First-principles data

We ran ωB97X-D3(BJ) on gas-phase ligand exchange between ReF6 and SiH2I2 to form ReF5I and SiH2FI and found that its Re-I distance (new bond in the first product) is 2.56 Å, its Re-I Mayer bond order (new bond in the first product) is 1.31, its Hirshfeld charge on the Re in the first product is 0.77 e, its Si-F distance (new bond in the second product) is 1.60 Å, its Si-F Mayer bond order (new bond in the second product) is 1.11 and its Hirshfeld charge on the Si in the second product is 0.39 e.